{"formula": "α-Zn3(PO4)2", "case": "(11-2) slab, Zn-terminated, with ZnO2 beneath", "xc": "r2SCAN meta-GGA", "outward shift δz of outer Zn atoms with respect to mid-slab [Å]": -0.60}
{"formula": "ScIr3B2", "sg": "#191", "case": "(11-21) slab, Ir-terminated, with ScIr2B2 beneath and, on the other side, ScIr2B2-terminated, with Ir beneath", "xc": "r2SCAN meta-GGA", "avg. surface energy γs [J/m2]": 2.02, "mean surface stress (fxx + fyy)/2 (tension positive) [N/m]": 3.5}